r2SCAN gives the (201) surface plane of potassium metatitanate (Cc) a surface energy of 0.58 J/m².

PBEsol predicts that the (321) surface of cubic Hf3N4 (I-43d) has a surface energy of 2.22 J/m².